Computed values

| crystal | symmetry | system | method | remark | result |
|---|---|---|---|---|---|
| CH2CCH adsorbed on the Ir (100) facet | - | - | r²SCAN+rVV10//rev-vdW-DF2 | the same calculation in rev-vdW-DF2 missed its lab check | formation energy (reference species: CH4(g), H2(g)) 1.78 eV |
| intermediate, Ti-N cleavage in TiF3-NH2 by HF (aq), oxidized Ti-nitride surface cluster model | - | 3 further explicit waters, etchant at 1 mol/L, a path on which the metal first binds the new group; at this point: with the bond whole and a new group other than water on the metal | ωB97M-V/SMD//B3LYP-D4 | - | WBI of the Ti–N bond to the leaving group 0.36; q_IAO(central Ti) 1.66 e; net atomic charge of the leaving N from IAO population analysis -0.79 e; Ti-O WBO (newly formed bond) 0.36 |
| oxidative addition reaction Ni(CO)3 + PH3 → NiH(PH2)(CO)3 in the gas phase | - | - | CCSD(T)//ωB97X-D3(BJ) | the same calculation in ωB97M-V missed its lab check on activation energies; a large T1 diagnostic; a far lower saddle may exist; its basis overbinds saddles with such heavy atoms, so the barrier is probably too low | enthalpy of the singlet transition state for step 2 of 2 relative to the separated reactants at 298 K 97.9 kJ/mol |
| vapor-phase conversion of Pt(CH2CHCH2)2 and SiH3N(CH3)2 into Pt(CH2CHCH2)(N(CH3)2) and SiH3CH2CHCH2 via exchange of ligands | - | - | PW6B95-D3(BJ)//ωB97X-D3(BJ) | not checked against measurements | enthalpy of the singlet transition state for step 2 of 2 relative to the separated reactants at 298 K 88.1 kJ/mol |
| bulk LiF | Fm-3m | etch reaction LiF(s) + Hacnac(g) → Li(acnac)(g) + HF(g) (acnac = 4-iminopent-2-en-2-olate) | rev-vdW-DF2//r²SCAN+rVV10 | only r2SCAN+rVV10 has a lab check's verdict | overall energy of reaction per atom etched 2.50 eV |
| tetragonal P42/nmc HfO2 with Ba and W substituting 3.12% and 3.12% of the cations, respectively | - | unstressed, disorder represented by a single Hf30BaWO64 quasirandom cell | HSE06 on r²SCAN+rVV10 geometries | not checked against measurements; the tetragonal cell is distorted, and is tetragonal only on average | computed band-gap energy (counting any defect levels) 4.31 eV |
| amorphous oxide with a metal composition of In:Ga:Zn = 2:1:3 | - | In atom (bonded to 4 O at 2.08 to 2.12 Å), undefected host, quenched structure no. 5 | r²SCAN with semicore states | such values missed their lab check, which had only other elements; a learned potential made the glass | C_Q(¹¹⁵In) 211 MHz |
| amorphous oxide with a metal composition of In:Ga:Zn = 3:1:1 | - | Ga atom (bonded to 4 O; 3.54 Å from the defect) at an O vacancy holding one H (charge -1; as H on metal; the missing O was bonded to 2 In and 2 Zn; nearest metals Zn at 1.7 Å, Zn at 1.9 Å, In at 2.4 Å, Zn at 2.5 Å and Ga at 3.2 Å) | LAK on r²SCAN geometries | such values missed their lab check; a learned potential made the glass; it may ionize in a larger cell; metals trap two of the electrons, and in HSE06 such forms are almost never as stable as charge +1; includes a lasting rearrangement of the glass | quadrupole interaction constant C_Q of the ⁷¹Ga nucleus -22.6 MHz |
| clean Ge(100)-p(2×2) surface with asymmetric dimers | - | Al atom (in C4H10AlO; bonded to O and C, and to 2 Ge of the surface) of the adsorbed product of the step AlMe2(OiPr) → AlMe(OiPr)* + Me*, surface coverage 0.78 nm⁻² | r²SCAN+rVV10 | the product may have lower forms | length of the Al–O bond 1.80 angstrom; length of the Al–C bond 1.94 angstrom; shortest Al–Ge_surf bond distance 2.43 angstrom; maximum bond length r_max(Al–Ge_surf) 2.73 angstrom; vertical position with respect to the top non-H surface atom prior to adsorption 0.8 angstrom |
| AlCTi2 | P6_3/mmc | vanadium replacing Ti | RPBE on r²SCAN geometries | not checked against measurements | defect formation energy of dissolved V, chemical potentials fixed by bulk V and bulk Ti 0.37 eV |
| reaction CoCp2(g) + 2/3 Si3H8(g) → CoSi2(s) + 5 C2H2(g) + 8/3 H2(g) | - | - | rev-vdW-DF2 | this method missed its lab check, putting depositions too far uphill | ΔE_elec of reaction 8.25 eV; ΔG at 200 °C with each gas at 1 bar 3.68 eV; ΔG at 300 °C with each gas at 1 bar 2.83 eV; ΔG at 400 °C with each gas at 1 bar 1.98 eV |
| one Ge atom filling a single Ti vacancy 5.1 Å beneath the Si/Ti-terminated (210) facet of TiSi | - | axes b < c < a | BEEF-vdW on rescaled rev-vdW-DF2 geometries | the same calculation in rev-vdW-DF2 missed its lab check on pure metals | E_f(Ge_Ti) with respect to solid Ge and Ti 4.15 eV |
| a-SiC:H with 42 at.% H (modeled as Si40C44H60) | - | reaction Si-CH3 + H2S → Si-SH + CH4 of one molecule with one Si-CH3 bond, avg. over 3 typical bond sites | PBE0-D3(BJ) on r²SCAN+rVV10 geometries | barely checked against measurements; the glass is a bond-switching model; probably about 0.2 eV too low, to judge by coupled cluster on molecules | ΔE‡ (relative to the separated gas molecule and glass) 2.32 eV; activation energy E_a from the lowest-energy pre-reaction state at the bond 2.07 eV |
| Al diffusion along the Σ19 (116)[1-10] symmetric tilt grain boundary in bcc Mo | - | - | r2SCAN | this method missed its lab check | migration barrier of the Al_Mo–V_Mo complex in the [1-10] direction 1.44 eV; migration energy of the Al interstitial or interstitialcy along [1-10] 1.21 eV |
| the reaction Ni(tmeda)Cl2* + Al(C2H5)3* → Ni(tmeda)Cl* + Al(C2H5)3Cl* on Al-terminated NiAl(100) | - | tmeda: tetramethylethylenediamine | RPBE//rev-vdW-DF2 | the barrier may be far too high, as the path may not begin at the reactant's lowest pose | transition-state energy relative to the separately adsorbed reactants 0.70 eV |
| an extra Ti atom in amorphous Si3N4 | - | mean over cells' lowest sites | r²SCAN+rVV10 on r²SCAN geometries | not checked against measurements; a learned potential made the glass; the guest binds to a flaw of the glass in some cells; charge or spin leaves the guest in some cells | (3+/2+) triple donor level above the valence band 0.88 eV; (2+/1+) double donor level above the valence band 1.21 eV |
| NH2/NH-terminated β-Si3N4(0001) (6.0 NH2 nm⁻², 6.0 NH nm⁻²) | - | band of the scissor of NH2 bonded to Hf (mixed with the scissor of NH2 bonded to Hf and Si; scissor of NH2 bonded to Si; 2 modes per cell) at the reacting site before the step N-HfCl(NH2)2* + NH3 → N-Hf(NH2)3* + HCl (earlier: HfCl4 binds at N-H and loses Cl as HCl, then NH3 replaces the grafted group's Cl with NH2, releasing HCl (twice)), 1.5 nm² per periodic cell | r²SCAN+rVV10 | such values missed their lab check in r2SCAN+rVV10 | mean harmonic wavenumber weighted by IR intensity 1546 cm-1; vibrational wavenumber in the harmonic approximation with hydrogen exchanged for deuterium 1147 cm-1 |
| hydroxylated α-cristobalite SiO2(101) (single silanols, 4.9 OH/nm²) | - | reaction Zn-O-H* + AlMe3 → Zn-O-AlMe2* + CH4 (next cycle's ligand exchange; following O-H* + ZnMe2 → O-ZnMe* + CH4 and then O-ZnMe* + H2O → O-Zn(OH)* + CH4; the grafted Zn is bonded to one O and one OH of the surface), A_cell = 1.63 nm² | transition-state theory on rev-vdW-DF2//r²SCAN+rVV10 | r2SCAN+rVV10 missed its lab check on barriers | log10 k for the surface reaction of the adsorbed reactant (k in s⁻¹, 100 °C) 0.5; log10 k for the surface reaction of the adsorbed reactant (k in s⁻¹, 200 °C) 3.3; log10 k for the surface reaction of the adsorbed reactant (k in s⁻¹, 300 °C) 5.1; log10 k for the surface reaction of the adsorbed reactant (k in s⁻¹, 400 °C) 6.4 |
| O on N's site with added H near the interface of Al2SiO5 on GaN(0001) | - | Ga-face GaN(0001)/Al2SiO5, interface no. 1, 4.1 Å on the GaN side | TASK | one site in one model; shallow levels aren't counted; its depth differs with its charge | stable charge state at the VBM of GaN 2 e; lowest-energy charge state with the Fermi level at the GaN CBM 0.00 e |
| Si3H8* → SiH3SiH2* + SiH3* on Si-terminated NiSi2(111) with 15.6 preadsorbed Si atoms/nm² | - | slab cell with a surface area of 1.15 nm² | RPBE//rev-vdW-DF2 | - | transition-state energy referenced to the vapor-phase reactant 1.61 eV; transition-state energy relative to that on the clean surface, both referenced to the gas phase 0.26 eV |
| amorphous oxide with a metal composition of In:Ga:Zn = 1:3:2 | - | O atom (bonded to 2 Ga and 1 Zn; 2.77 Å from the defect) at interstitial H (charge +1; as a hydroxyl; nearest metals Ga at 2.4 Å, In at 2.6 Å, Ga at 2.7 Å, Zn at 2.9 Å and Ga at 3.2 Å) | r2SCAN | not checked against measurements; a learned potential made the glass; without the cell's charged background, about 0.2 eV higher per unit of positive charge; with the core hole its sign may differ | initial-state chemical shift of the O 1s binding energy from its mean in the defect-free film 0.55 eV; defect-induced initial-state shift in the O 1s binding energy of the same atom 0.07 eV |
| gas-phase oxidative addition NbHCp2 + Si2H6 → NbH(SiH3)2Cp2 | - | - | ωB97X-D3(BJ) | - | r(Si···Si) in the product, broken bond 4.25 angstrom; MBO of the cleaved Si–Si bond in the product 0.00; product Nb-Si bond length (bond formed by the reaction) 2.56 angstrom; MBO of the newly formed Nb–Si bond in the product 0.90; partial charge on the product's niobium atom (Hirshfeld scheme) 0.36 e |
| reaction Rh(hfac)(CO)* → Rh(hfac)* + CO* on Rh(100) | - | hfac: hexafluoroacetylacetonate | harmonic transition-state theory on RPBE//rev-vdW-DF2 | a bond is so stretched that an adsorbate may be little more than its pieces | log10 k_b (s⁻¹ per site, unit coverages) at 300 °C 10.7 |
| amorphous In-Ga oxide (In:Ga = 1:2) | - | Ga atom (bonded to 5 O at 1.84 to 2.11 Å), defect-free, quenched sample 7 | r²SCAN with semicore states | such values missed their lab check; a learned potential made the glass | quadrupole interaction constant C_Q of the ⁷¹Ga nucleus 15.4 MHz |
| short-circuited Pt(001)/PbZr0.5Ti0.5O3(001)/Pt(001) capacitor with a tetragonal P4mm film | - | 16 cation planes thick, ending in (Zr,Ti)O2 below and PbO above, ordered alloy, fcc Pt strained to fit the film, abrupt single-domain model, polarized toward the top interface | RPBE on r²SCAN+rVV10 geometries | the same calculation in HSE06 missed its lab check | E_C − E_F at the interface that the polarisation points away from 1.26 eV; electron injection barrier at the electrode to which the polarization points 1.03 eV; p-type Schottky barrier with polarisation pointing away from the interface 1.23 eV; p-type Schottky barrier with polarisation pointing towards the interface 1.46 eV |
| amorphous In-Zn-O with In:Zn = 1:3 | - | 18 In atoms, undefected host, quenched structure no. 7 | r2SCAN | not checked against measurements; a learned potential made the glass | standard deviation of the initial-state In 1s core-level shift across atoms 0.31 eV; most negative In 1s core-level binding-energy shift from the average (initial-state approximation) -0.70 eV; max. initial-state In 1s BE shift (vs. the mean of these In atoms) 0.43 eV |
| cubic O3Sc2 | Ia-3 | Al–H complex (Al_Sc–H_i), charge +1, on the Sc site with 6 O at 2.12 Å, atom: O with 1 H at 0.99 Å, 1 Al at 2.06 Å, 3 Sc at 2.24 to 2.39 Å and 1 O at 2.60 Å, 1.0 Å from the defect | r2SCAN | - | ground-state Bader charge of O -1.48 e; Δq_Bader(O) relative to the pristine bulk -0.10 e |
| zinc-blende BN | - | interstitial N (N_i), charge +1, D2d symmetry, local vibrational mode: the only one, mainly a stretch of N-N | r2SCAN | - | harmonic vibrational wavenumber 1692 cm-1; harmonic LVM frequency (defect nitrogen as ¹⁵N instead of ¹⁴N) 1664 cm-1; vibrational frequency in the harmonic approximation with an N at 1.24 Å from the defect's N labeled as ¹⁵N rather than ¹⁴N 1664 cm-1 |
| W | Pm-3n | vacancy-mediated K diffusion, substituting for W, as a complex with a vacant W site | optB86b-vdW on r²SCAN geometries | the same calculation in r2SCAN missed its lab check on differences between solutes | intrinsic diffusion activation energy (equilibrium vacancies) 5.20 eV; Q at fixed vacancy concentration 1.59 eV |
| amorphous Ga-Zn-O with Ga:Zn = 2:1 | - | O atom (bonded to 3 Ga; 2.63 Å from the defect) at an O vacancy (charge +2; the missing O was bonded to 2 Ga and 1 Zn; nearest metals Ga at 2.0 Å, Ga at 2.4 Å, Zn at 2.9 Å, Ga at 3.0 Å and Zn at 3.7 Å) | r2SCAN | such values missed their lab check; a learned potential made the glass; includes a lasting rearrangement of the glass | ¹⁷O QCC (C_Q) 5.97 MHz; electric-field-gradient (EFG) asymmetry η 0.83 |
| (In, Ta) co-doped rutile TiO2 with 1 In and 1 Ta on Ti sites in 16 formula units | - | most stable of the configurations tested, unstressed, monoclinic Cm, axes as in ideal rutile with a ≤ b | LDA | the same calculation in r2SCAN+rVV10 missed its lab check; the rutile cell can't hold a distortion that may lower it; functionals disagree on how polar it is; the cell is polar, so this may be a frozen ferroelectric's response; undoped rutile TiO2 comes out much too soft | soft-mode frequency along the a axis 51 cm-1; soft-mode frequency ω_s in the b direction 51 cm-1; wavenumber of the soft transverse optical phonon polarised along c 38 cm-1; ratio of the soft-mode dielectric strength to the ionic permittivity along a 0.11; proportion of the ionic dielectric response along b arising from the soft phonon 0.11; fractional soft-mode contribution to ε_ion along c 0.80 |
| sublimation 1/2 Zn2(C7H14NS2)4(s) → ZnC14H28N2S4(g) (C7H14NS2 has SMILES CCCCN(CC)C(=S)[S-]) | - | molecular crystal, space group Pbca, 4 formula units per primitive cell, an ordered model of a disordered crystal | PBE0-D4//rev-vdW-DF2 | the same calculation in rev-vdW-DF2 missed its lab check on differences between like compounds | sublimation energy at 0 K without ZPE 158.2 kJ/mol; enthalpy of sublimation at 298 K, estimated as the static sublimation energy minus 2RT 153.3 kJ/mol |